{"compound": "(1 1 1) vacancy-ordered double perovskite Rb₂PdCl₆ surface", "system": "slab thickness = 17.1 Å", "method": "r2SCAN", "ionisation energy [eV]": 7.0}
{"compound": "Ag2CdTiO4", "space_group": "P-3m1", "system": "Zr substituting for Ti, 1 in 4", "method": "PBE", "remark": "doubtful: it includes the strain energy of another functional's geometry", "energy of substitution [eV]": -0.8}